Compound & Space group & Case & Functional & Remark & Result \\
\hline
AgCu2PS4 & Pmn21 & - & r²SCAN & - & volume per atom 18 Å3/atom \\
Lu8Y7TiO18(O2)7 & P1 & (10-1) surface & r²SCAN & perhaps lowered by a distortion & surface energy per unit area 1.2 J/m^2 \\